Crystal  Symmetry  Method  Electronic contribution to the dielectric constant from r2SCAN
Li3Zr3Rh3Sn2Si  Imm2  r2SCAN meta-GGA  16.73
monoclinic bismuth titanate  -  r2SCAN meta-GGA  6.24
beryllium selenate  I-4  r2SCAN meta-GGA  2.68
InGa2P3  I-4m2  r2SCAN meta-GGA  9.50